RbHfZr4O2N4 (space group P-6m2, #187)
functional: r²SCAN
volume: 13.0 Å³ per atom